DFT results

At the PBE+D3(BJ) level, a neutral Te-on-Hf antisite in HfTe2 (P-3m1) (27-atom cell, Hf-rich) shows a formation enthalpy of 4.49 eV.
At the PBE level, the (101̄1) surface plane of α-Zr (film 14.8 angstroms in thickness) shows an average nearest-neighbor distance of 3.104 Å, a geometric slab thickness excluding atomic radii of 12.46 Å and a minimum interatomic distance of 3.074 Å.
According to PBEsol, the (001) surface plane of tetragonal Zr₂Ag (I4/mmm) (film 18.2 angstroms in thickness) has a surface energy per unit area of 2.44 J m-2.
According to HSE06, monoclinic ordered Sc₀.₇₅In₀.₂₅N (C2/m) has a calculated maximum gap around the Fermi energy of 1.881 eV and a calculated energy gap between occupied and unoccupied states of 1.881 eV.
According to HSEsol, the (010) surface plane of monoclinic InCu₂ScO₄ (C2/m) (film 4.9 angstroms in thickness) has a calculated band gap of 1.82 eV.
At the PBE level, the (110) surface plane of tetragonal HfTiCN (P4/mmm) (film 9.0 angstroms in thickness) shows an average nearest-neighbor distance of 2.146 Å, a geometric slab thickness excluding atomic radii of 6.831 Å and a minimum interatomic distance of 2.006 Å.
At the PBEsol level, Rh (Fm-3m) shows a density of states within about 0.2 eV of the Fermi energy of 1.356 states/eV per atom and a Fermi velocity averaged over the Fermi surface of 5.890 10⁵ m/s.
At the r²SCAN+D3(BJ) level, the neutral Cs vacancy (4-fold site) in anticotunnite Cs₂Se (24 atoms per supercell) shows a calculated maximum gap around the Fermi energy of 2.461 eV and a calculated energy gap between occupied and unoccupied states of 0.000 eV.
At the revPBE level, the (11-20) surface of WC-type NbN (P-6m2) (8.9 Å film) shows an electron work function of 3.52 eV. As measured, NbN (phase not stated) has a work function of 3.92 eV.
At the HSEsol level, the (110) surface plane of hawleyite (CdS) (film 8.3 angstroms in thickness) shows a calculated minimum vertical band gap of 2.563 eV. As measured, bulk CdS (cubic, F-43m) has a band gap of 2.48 eV.
According to rSCAN, a Sb atom occupying a Si lattice site in tetragonal ordered Ge₀.₅Si₀.₅O₂ (I4̄) (1 out of 5) (remark: doubtful: it includes the strain energy of another functional's geometry) has a ΔE_sub of 6.53 eV.
According to PBE+D3(BJ), a freestanding sheet of 2H-CdI₂ (number of layers: 4) has a conduction band minimum below the vacuum level of 3.91 eV.
At the PBE level, the (110) surface plane of L21 AlAu₂Mn (film 9.0 angstroms in thickness) shows an electron work function of 4.62 eV.
According to PBEsol, the (110) surface plane of cubic InN (F4̄3m) (film 14.1 angstroms in thickness) has an average nearest-neighbor distance of 2.126 Å, a geometric slab thickness excluding atomic radii of 12.44 Å and a minimum interatomic distance of 2.057 Å.
At the SevenNet-0 (machine-learned potential) level, monoclinic TaYS₆ (Pm) (remark: doubtful: it includes the strain energy of another functional's geometry) shows a heat of formation of -0.99 eV/atom.
According to r²SCAN, rhombohedral Cd₂PCl (R3m) has a heat of formation of -0.50 eV/atom.
According to PBEsol, cubic VGaSr₂O₆ (Fm3̄m) has an atomic volume of 11.3 Å³ per atom.
According to r²SCAN, monoclinic ordered SnS₁.₅Te₀.₂₅Se₀.₂₅ (Pm) (remark: doubtful: it includes the strain energy of another functional's geometry) has a heat of formation of -0.42 eV/atom.
According to HSE06, the (001) surface plane of monoclinic SnGeSi (C2/m) (10.6 Å film with H-terminated surfaces) has a calculated band gap of 1.55 eV.
At the PBE level, a N atom occupying an O lattice site (site 2 of 2) in rhombohedral AlGaO₃ (R32) (16.7% N substitution) shows an a-axis lattice constant of 4.968 Å, a length of lattice vector c of 13.36 Å, a mean distance between the dopant and its 4 nearest neighbours of 2.011 Å and a relative change in volume per atom of 2.180 %.
According to PET-OMAD-S+D3(BJ) (machine-learned potential), the neutral In vacancy in tetragonal ordered In₀.₅Al₀.₅Sb (I4̄2d) (32-atom cell, chemical potentials of the pure elements) has a formation enthalpy of 2.28 eV.
At the PBEsol level, the (010) surface plane of orthorhombic NiFe₂ (Immm) (film 5.1 angstroms in thickness) shows a net magnetic moment μ of 2.09 μB/atom.
At the r²SCAN level, Cl substituting for C (next to 5 Ta) in Ta3NbC4 (P-6m2) (1 in 16) shows a ΔE_sub of 3.08 eV.
At the r²SCAN+rVV10 level, a Nb atom occupying a vanadium lattice site in orthorhombic WVN₂ (Imm2) (1 out of 8) (remark: doubtful: it includes the strain energy of another functional's geometry) shows a ΔE_sub of 0.53 eV.